- α-Al₂O₃, Ta incorporated on the Al sublattice, charge +1, spin 1/2, about C1 symmetry, nucleus: Ta with 6 O at 1.91 to 2.09 Å, part of the defect and with the most spin: DFT-HSE06 (remark: transition-metal guests' couplings missed their lab check; much of the isotropic part may be the PAW potential's error; the PAW potential made test molecules' isotropic parts too large; the orbital term is left out, and may be large; the isotropic part lacks core polarization; in a test radical the isotropic part was over 25% off the all-electron value) ¹⁸¹Ta hyperfine matrix eigenvalue with the smallest absolute value -385 MHz, ¹⁸¹Ta hyperfine matrix eigenvalue with the middle absolute value -414 MHz, largest-magnitude principal value of A(¹⁸¹Ta) -658 MHz